Calculated properties

compound; case; theory; remark; electronic spin-state splitting E_quartet − E_sextet [eV]
gaseous Mo(CO)(N2)⁺; sextet, cation of: carbonyl(dinitrogen)molybdenum; ωB97M-V//ωB97X-D3(BJ); -; 0.56
gaseous Fe(acac)2⁺; sextet, cation of: bis(acetylacetonato)iron; ωB97M-V//ωB97X-D3(BJ); -; 0.29
gaseous FeBr2(CO)⁺; sextet, cation of: dibromo(carbonyl)iron; B2GP-PLYP-D3(BJ)//ωB97X-D3(BJ); the quartet is spin-contaminated, so the true gap may differ much; 0.54
gaseous WBr2⁻; sextet, anion of: tungsten dibromide; ωB97M-V//ωB97X-D3(BJ); a ground state's spin is unsure; 0.10
gaseous FeOF; name: fluorooxoiron; r²SCAN-D4//ωB97X-D3(BJ); "the quartet is spin-contaminated, so the true gap may differ much; a ground state's spin is unsure"; 0.41
gaseous Mo(C2H4)(CO)⁺; sextet, cation of: carbonyl(ethylene)molybdenum; PBE0-D3(BJ)//ωB97X-D3(BJ); a ground state's spin is unsure; -0.06
gaseous OsO⁺; sextet, cation of: osmium monoxide; ωB97M-V//ωB97X-D3(BJ); a ground state's spin is unsure; -0.01
gaseous Fe(OH)(Me-amd)⁺; sextet, cation of: (N,N'-dimethylacetamidinato)(hydroxo)iron; r²SCAN-D4//ωB97X-D3(BJ); the quartet is spin-contaminated, so the true gap may differ much; 0.76
gaseous Fe(acac); name: (acetylacetonato)iron; r²SCAN-D4//ωB97X-D3(BJ); a ground state's spin is unsure; 0.16
gaseous OsS⁺; sextet, cation of: osmium monosulfide; ωB97M-V//ωB97X-D3(BJ); a ground state's spin is unsure; 0.13
gaseous CoF3⁺; sextet, cation of: cobalt trifluoride; r²SCAN-D4//ωB97X-D3(BJ); a ground state's spin is unsure; 0.00
gaseous FeOCl; name: chlorooxoiron; r²SCAN-D4//ωB97X-D3(BJ); "the quartet is spin-contaminated, so the true gap may differ much; a ground state's spin is unsure"; 0.55